Calculated properties

crystal; theory; remark; electron injection barrier [eV]; hole injection barrier [eV]
Ir (110)/1L MoSSe (Se side down) junction; r²SCAN+rVV10 with HSE06 band edges; this method failed a lab check: a barrier's change between two contacts, against spectra; 0.969; 0.978
orthorhombic ZrSi (001)/β-FeSi2 (010) interface; r²SCAN+rVV10 with HSE06 band edges; this method failed a lab check: a barrier's change between two metals on one substrate; 1.23; 0.39